Simulation summary

[MACE-MPA-0 (machine-learned potential)] InNbC2 [P6_3mc]: volume = 15.8 Å³ per atom
[SevenNet-l3i5 (machine-learned potential)] YbMg2SbBi [P3m1], uniaxially strained by -2.25% along [0001] (remark: without LO-TO splitting): highest zone-center phonon = 210 cm⁻¹